DFT results

We ran PBE on CsCl-type TaMo (remark: without LO-TO splitting) and found that its highest Γ-point phonon frequency is 220 cm⁻¹.
We ran LDA on orthorhombic Fe3Ni5 (space group Pmm2) ((001) biaxial strain, ε = -1%) and found that its density of states N(E) averaged over approximately EF ± 0.2 eV is 1.016 states/eV per atom, its spin polarization ratio near the Fermi energy is -61.60 % and its largest single-site spin moment (m_max) is 2.563 Bohr magnetons.
We ran LDA on KYSn2O6 (space group I-42m) and found that its computed minimum direct energy gap is 1.421 eV.
We ran LDA on monoclinic Li2TeO3 (lithium tellurite) (space group C2/c) and found that its hole conductivity effective mass (directional harmonic mean) is 2.335 m_0.
When monoclinic SnSiGe2 (space group Cm) (+2% biaxial (001) strain at constant perpendicular cell length) is calculated with WC, the strain energy Es is 9.162 meV atom⁻¹ and the mean in-plane stress (negative in compression) is 2.787 GPa.
When tetragonal FeSe (iron selenide) (space group P4/nmm) is calculated with LDA (remark: doubtful), the density of states N(E) averaged over approximately EF ± 0.2 eV is 0.722 states/eV per atom, the average band velocity magnitude at EF is 2.640 10⁵ m/s and the energy relative to the P63/mmc phase is -130.6 meV atom⁻¹.
We ran PBEsol on Fe2O3 (space group R-3c) (+1.6% biaxial strain in the (0001) plane) (remark: doubtful: the run may have ended in a false, metastable or unconverged electronic or spin state) and found that its density of states N(E) averaged over approximately EF ± 0.2 eV is 0.814 states/eV per atom, its spin polarization ratio near the Fermi energy is -98.02 %, its largest single-site spin moment (m_max) is 0.934 Bohr magnetons, its strain energy Es is 3.924 meV atom⁻¹ and its mean in-plane stress (negative in compression) is 5.175 GPa. As measured, unstrained Fe2O3 (α, corundum, R-3c) has an ordered moment of 5 μB (for Fe).
We ran EAM (force field) on WCo2 (space group P-3m1) and found that its V/N is 13.5 Å^3/atom.
When rhombohedral HgZnS2 (space group R3m) is calculated with Stillinger-Weber (force field), the V/N is 22.3 Å^3/atom.
When tetragonal FeCo2PtNi4 (space group P4mm) is calculated with MACE-MPA-0 (machine-learned potential), the bulk modulus B0 is 205 GPa.
We ran TPSS on cubic Cs2AgCoF6 (space group Fm-3m) and found that its net magnetization is 0.33 μB/atom.
When cubic Sn3Sb2 (space group Pn-3m) is calculated with PBEsol, the V/N is 35.2 Å^3/atom.